{"compound": "OH-terminated amorphous SiO2 (4.1 OH nm⁻²)", "system": "MoOCl4 adsorbed on a full inhibitor layer of trimethoxy(propyl)silane (bound by Si(nPr)(OMe)3 + H* → SiC5H13O2* + CH4O; 2.8 per nm²), less one molecule per cell,, simulation cell cross-section 1.45 nm²", "method": "r2SCAN+rVV10", "remark": "one patch of a glass that a learned potential made; the slab has a lower form", "shortest distance from the molecule's Mo to the surface's O [Å]": 2.70, "height of the precursor's Mo above the undisturbed layer's top heavy atom [Å]": -2.1, "net Bader charge of the adsorbed molecule [e]": -0.04}
{"compound": "monoclinic ZrO2(-111), hydroxylated (4.5 bridging OH per nm²)", "system": "MoCl5 adsorbed, simulation cell cross-section 1.33 nm²", "method": "r2SCAN+rVV10", "remark": "includes a rearrangement of the surface", "shortest distance from the molecule's Mo to the surface's O [Å]": 1.73, "shortest distance from the molecule's Cl to the surface's Zr [Å]": 2.79, "shortest distance from the molecule's Cl to the surface's H [Å]": 2.28, "elongation of the molecule's most stretched Mo-Cl bond on adsorption [%]": 15, "net Bader charge of the adsorbed molecule [e]": -0.65}
{"compound": "amorphous WO3 with 4.1 OH per nm² (a model of tungsten's native oxide)", "system": "MoCl5 adsorbed on a full inhibitor layer of (dimethylamino)trimethylsilane (bound by SiMe3(NMe2) + H* → SiC3H9* + C2H7N; 2.7 per nm²), less one molecule per cell,, 1.46 nm² cell", "method": "r2SCAN+rVV10", "remark": "one patch of a glass that a learned potential made", "shortest distance from the molecule's Mo to the surface's O [Å]": 2.28, "height of the precursor's Mo above the undisturbed layer's top heavy atom [Å]": 0.2, "net Bader charge of the adsorbed molecule [e]": -0.07}
{"compound": "OH-terminated disordered RuO2 layer on Ru(0001) at 3.8 OH/nm², modelling native ruthenium oxide", "system": "MoF6 adsorbed, simulation cell cross-section 1.57 nm²", "method": "r2SCAN+rVV10", "remark": "a structure isn't fully relaxed; one patch of a glass that a learned potential made; the reference surface relaxed to a lower form", "shortest distance from the molecule's Mo to the surface's O [Å]": 1.87, "shortest distance from the molecule's F to the surface's Ru [Å]": 2.15, "shortest distance from the molecule's F to the surface's H [Å]": 1.93, "elongation of the molecule's most stretched Mo-F bond on adsorption [%]": 15, "net Bader charge of the adsorbed molecule [e]": -0.49}
{"compound": "OH-terminated wz-CoO(0001), 5.7 bridge-bonded OH per nm², a model for cobalt's native oxide", "system": "MoF6 adsorbed, simulation cell cross-section 1.40 nm²", "method": "r2SCAN+rVV10", "remark": "includes a rearrangement of the surface", "shortest distance from the molecule's Mo to the surface's O [Å]": 1.75, "shortest distance from the molecule's F to the surface's Co [Å]": 1.94, "shortest distance from the molecule's F to the surface's H [Å]": 1.62, "elongation of the molecule's most stretched Mo-F bond on adsorption [%]": 16, "net Bader charge of the adsorbed molecule [e]": -0.84}
{"compound": "amorphous Si2N2O surface terminated with 1.7 NH2, 3.4 OH and 3.4 NH groups per nm²", "system": "MoOCl4 adsorbed, simulation cell cross-section 1.18 nm²", "method": "r2SCAN+rVV10", "remark": "one patch of a glass that a learned potential made; the slab has a lower form", "shortest distance from the molecule's Mo to the surface's O [Å]": 2.41, "shortest distance from the molecule's Cl to the surface's H [Å]": 2.47, "net Bader charge of the adsorbed molecule [e]": -0.10}
{"compound": "unpassivated a-Al2O3 slab without adsorbates", "system": "MoCl5 adsorbed on a full inhibitor layer of (dimethylamino)trimethylsilane (bound by SiMe3(NMe2) → SiC4H12N* + CH3*; 0.9 per nm²), simulation cell cross-section 1.11 nm²", "method": "r2SCAN+rVV10", "remark": "one patch of a glass that a learned potential made", "shortest distance from the molecule's Mo to the surface's O [Å]": 2.16, "height of the precursor's Mo above the undisturbed layer's top heavy atom [Å]": -1.2, "net Bader charge of the adsorbed molecule [e]": -0.24}
{"compound": "unpassivated a-HfO2 slab without adsorbates", "system": "MoO2Cl2 adsorbed, simulation cell cross-section 1.19 nm²", "method": "r2SCAN+rVV10", "remark": "one patch of a glass that a learned potential made", "shortest distance from the molecule's Mo to the surface's O [Å]": 1.87, "shortest distance from the molecule's O to the surface's Hf [Å]": 2.09, "shortest distance from the molecule's Cl to the surface's Hf [Å]": 2.61, "elongation of the molecule's most stretched Mo-Cl bond on adsorption [%]": 15, "net Bader charge of the adsorbed molecule [e]": -0.23}